With r²SCAN+U shifted to the HSE06 gap, we obtain for O7 P2 V1 Zn1 in P-1 a refractive index at 38° from [001] at a wavelength of 589 nm of 1.71, an index of refraction at 589 nm along a principal axis tilted 30° from b of 1.74 and a 589 nm refractive index along an indicatrix axis inclined at 33° to a of 1.76.

With r²SCAN+rVV10 shifted to the HSE06 gap, we obtain for C10H16O5 in P1 a 589 nm refractive index along an indicatrix axis inclined at 33° to a of 1.56, a refractive index at 42° from [001] at a wavelength of 589 nm of 1.58 and a refractive index at 49° from [001] at a wavelength of 589 nm of 1.60.

With r²SCAN+rVV10 shifted to the HSE06 gap, we obtain for Al1 As1 Cd1 Se1 in R3m a n(E ⊥ c) at 589 nm of 2.99 and a c-axis refractive index at 589 nm of 3.03.

Calculations on Br2 Eu2 S1 in R-3m with r²SCAN+rVV10 shifted to the HSE06 gap yield a n(E ⊥ c) at 589 nm of 2.56 and a c-axis refractive index at 589 nm of 2.48.

Calculations on Cs1 F3 Sn1 in Pnma with r²SCAN shifted to the HSE06 gap yield a refractive index n_a at 589 nm of 1.65, a b-axis refractive index at 589 nm of 1.73 and a c-axis refractive index at 589 nm of 1.72.

Calculations on Ba1 O7 P2 Pb1 in Pnma with r²SCAN shifted to the HSE06 gap + spin-orbit coupling yield a refractive index n_a at 589 nm of 1.76, a b-axis refractive index at 589 nm of 1.77 and a c-axis refractive index at 589 nm of 1.77.

Calculations on Cr4 F11 O1 in P-1 with r²SCAN+U shifted to the HSE06 gap yield a refractive index at 36° from [001] at a wavelength of 589 nm of 1.67, a refractive index n_a at 589 nm of 1.68 and an index of refraction at 589 nm along a principal axis tilted 42° from b of 2.14.

Calculations on K2Mo3As4O20 in C2/c with r²SCAN shifted to the HSE06 gap yield a b-axis refractive index at 589 nm of 1.82, a refractive index n_a at 589 nm of 1.84 and a n(589 nm, E ⊥ ab) of 1.97.

With r²SCAN+rVV10 shifted to the HSE06 gap, we obtain for I1 O3 in P-1 a refractive index at 589 nm for light polarized almost perpendicular to the bc plane of 2.06, an index of refraction at 589 nm along a principal axis tilted 38° from b of 2.32 and a refractive index at 46° from [001] at a wavelength of 589 nm of 2.45.

Calculations on Bi1 Cr2 Cs1 O8 in P-3 with r²SCAN shifted to the HSE06 gap yield a n(E ⊥ c) at 589 nm of 2.19 and a c-axis refractive index at 589 nm of 2.16.

Calculations on Ge2 N2 O1 in Imm2 with r²SCAN shifted to the HSE06 gap yield a refractive index n_a at 589 nm of 1.99, a b-axis refractive index at 589 nm of 1.88 and a c-axis refractive index at 589 nm of 1.96. As measured, Ge2 N2 O1 (phase not stated) has a refractive index of 1.8 (film, GeO2 layer nitrided by long ammonia anneal).

Calculations on C12H15NO4S in P-1 with r²SCAN+rVV10 shifted to the HSE06 gap yield a refractive index at 22° from [001] at a wavelength of 589 nm of 1.58, a 589 nm refractive index along an indicatrix axis inclined at 27° to a of 1.72 and an index of refraction at 589 nm along a principal axis tilted 48° from b of 1.82.

With r²SCAN shifted to the HSE06 gap, we obtain for YBiO3 in C2/c a b-axis refractive index at 589 nm of 2.12, a refractive index at 11° from [001] at a wavelength of 589 nm of 2.17 and a 589 nm refractive index along an indicatrix axis inclined at 29° to a of 2.18.

Calculations on benjaminite (Ag3Bi7S12) with r²SCAN shifted to the HSE06 gap yield a 589 nm refractive index along an indicatrix axis inclined at 33° to a of 4.23, a refractive index at 21° from [001] at a wavelength of 589 nm of 4.61 and a b-axis refractive index at 589 nm of 4.84.

Calculations on Br2 F4 Ru1 Tl2 in P-1 with r²SCAN shifted to the HSE06 gap yield an index of refraction at 589 nm along a principal axis tilted 59° from b of 1.51, a refractive index at 18° from [001] at a wavelength of 589 nm of 1.92 and a 589 nm refractive index along an indicatrix axis inclined at 33° to a of 2.17.

Calculations on alpha-Cs2MoO4 in Pnma with r²SCAN shifted to the HSE06 gap yield a refractive index n_a at 589 nm of 1.79, a b-axis refractive index at 589 nm of 1.78 and a c-axis refractive index at 589 nm of 1.77.

Calculations on Br1 H2 Pu1 in R-3m with r²SCAN+rVV10 shifted to the HSE06 gap yield a n(E ⊥ c) at 589 nm of 2.24 and a c-axis refractive index at 589 nm of 2.16.

With r²SCAN shifted to the HSE06 gap, we obtain for Ca1 Mg1 Si1 in Pnma a refractive index n_a at 589 nm of 5.50, a b-axis refractive index at 589 nm of 4.49 and a c-axis refractive index at 589 nm of 5.38.

Calculations on C28H18N6O10Zn2 in P-1 with r²SCAN+rVV10 shifted to the HSE06 gap yield a 589 nm refractive index along an indicatrix axis inclined at 11° to a of 1.72, a refractive index at 12° from [001] at a wavelength of 589 nm of 1.82 and a n(589 nm, E nearly ⊥ ac) of 2.00.

With r²SCAN+rVV10 shifted to the HSE06 gap, we obtain for K1 S3 Sn1 in P-1 a b-axis refractive index at 589 nm of 2.21, a 589 nm refractive index along an indicatrix axis inclined at 27° to a of 2.48 and a refractive index at 13° from [001] at a wavelength of 589 nm of 2.65.

Calculations on Ce2MnO2S2 in C2/m with r²SCAN shifted to the HSE06 gap yield a 589 nm refractive index along an indicatrix axis inclined at 18° to a of 2.33, a refractive index at 29° from [001] at a wavelength of 589 nm of 2.35 and an index of refraction at 589 nm along a principal axis tilted 29° from b of 2.36.

With r²SCAN+rVV10 shifted to the HSE06 gap, we obtain for C8H8O14P2Sn4 in P21/c a 589 nm refractive index along an indicatrix axis inclined at 24° to a of 1.82, a b-axis refractive index at 589 nm of 1.85 and a refractive index at 27° from [001] at a wavelength of 589 nm of 1.86.

Calculations on Co1 Mg1 Mn3 O8 in C2/m with r²SCAN+U shifted to the HSE06 gap yield an index of refraction at 589 nm almost perpendicular to the ab-plane of 2.06, a b-axis refractive index at 589 nm of 2.21 and a 589 nm refractive index along an indicatrix axis inclined at 6° to a of 2.27.

With r²SCAN+rVV10 shifted to the HSE06 gap, we obtain for Cu1 Ge1 Li1 S3 in P21/m a b-axis refractive index at 589 nm of 2.56, a 589 nm refractive index along an indicatrix axis inclined at 32° to a of 2.58 and a refractive index at 37° from [001] at a wavelength of 589 nm of 2.99.